First-principles data

HfCp(NMe2)3 adsorbed on fluorinated monoclinic HfO2(001), with 7.6 bridging F per nm², molecularly adsorbed at 0.95 per nm² by ωB97M-V//r²SCAN+rVV10 (remark: not checked against measurements; one of several forms of this termination; the surface is metastable, as it has a lower form) → energy of adsorption, negative when adsorption is favorable -2.70 eV
adsorbed ZnF2 on Ru(0001) by rev-vdW-DF2 (remark: this method missed its lab check) → E_ad (negative = bound) -1.83 eV, E_form (ref. Zn(s), HF(g), H2(g)) -1.41 eV
Ti(CH3)Cl3 adsorbed on Si/Ti-terminated C54-TiSi2(131) (axes a < b < c) by optB88-vdW//rev-vdW-DF2 (remark: the same calculation in rev-vdW-DF2 missed its lab check; some starts fell apart, so it may be short-lived) → E_ad (negative = bound) -3.13 eV, formation energy relative to Ti(s), CH4(g), HCl(g) and H2(g) -6.30 eV
HBr adsorbed on the amorphous SiO2 surface carrying 4.1 OH per square nanometre, molecularly adsorbed at 0.69 per nm² by HSE06-D3//r²SCAN+rVV10 (remark: the same calculation in r2SCAN+rVV10 missed its lab check; one small patch, and a learned potential made the glass; the surface is metastable, as it has a lower form) → energy of adsorption, negative when adsorption is favorable -0.48 eV